First-principles data

With MS1, we obtain for YHgO6I [P312] a mean electron effective mass of 0.43 m_e. Calculations on InGaAlSb3 [C2221, No. 20] with r²SCAN yield a mean electron effective mass of 0.05 m_e. Calculations on MgZrIrIn [F-43m, No. 216] with TM yield a mean electron effective mass of 1.06 m_e. With GGA-PBEsol, we obtain for ZnAlPSe [R3m, No. 160] (remark: doubtful) a mean electron effective mass of 0.14 m_e. With vdW-DF3-opt2, we obtain for KAgCu2Br4 [I222, No. 23] a mean electron effective mass of 0.44 m_e. With GGA-PBEsol, we obtain for ordered Mg0.5Cd0.5O [C2/c, No. 15] a mean electron effective mass of 0.25 m_e. Calculations on Mg4Te7O [R3] with r²SCAN yield a mean electron effective mass of 0.62 m_e. Calculations on CdHgC4N4Se2S2 [C2] with AM05 yield a mean electron effective mass of 1.29 m_e. With r²SCAN, we obtain for AcLaTl2SeS3 [Pm, No. 6] (remark: doubtful) a mean electron effective mass of 0.97 m_e. With GGA-PBEsol, we obtain for CsZn2BO3Cl2 [R32, No. 155] a mean electron effective mass of 0.48 m_e. Calculations on InSbGeS4 [R3m, No. 160] with EV93 yield a mean electron effective mass of 0.47 m_e. Calculations on BeLiAgGeS4 [I-4, No. 82] with r²SCAN yield a mean electron effective mass of 0.45 m_e.